Compound	Space group	Case	Functional	Remark	Isotropic part of the ⁷⁵As hyperfine interaction [MHz]	⁷⁵As anisotropic hyperfine constant b (A∥ = a + 2b) [MHz]
zinc-blende GaAs	F-43m	interstitial N, charge 0, spin 1/2, about C2v symmetry, nucleus: As with 4 Ga at 2.47 to 2.56 Å, 3.88 Å from the atom with the most spin, mean of 2 alike	HSE06	the isotropic part lacks core polarization; in a test radical the isotropic part was over 25% off the all-electron value	33.6	1.47